Computed values

We ran CCSD(T) on pairs of molecules (with Hartree-Fock, MP2 and D4 for the rest) on HClO (hypochlorous acid) (P212121) and found that its lattice energy by CCSD(T) is 43.1 kJ/mol.